When the reaction N2H4* → 2 NH2* on Rh(211) precovered with 9.4 NH per nm² (1.07 nm² cell) is calculated with harmonic transition-state theory on RPBE//rev-vdW-DF2 (remark: the barrier may be too high, as the path starts above the reactants' lowest state; the layer rearranges into a higher form than its reference, and a lower one may exist), the log10 of the forward rate constant in s⁻¹ (200 °C) is 1.4, the log10 of the forward rate constant in s⁻¹ (300 °C) is 3.3, the log10 of the forward rate constant in s⁻¹ (400 °C) is 4.7 and the log10 of the backward rate constant in s⁻¹ (300 °C, per site at unit coverages) is -4.4.